DFT results

hexagonal ZrTeS in P6₃mc, no. 186
functional: HSE06
calculated band gap: 0.31 eV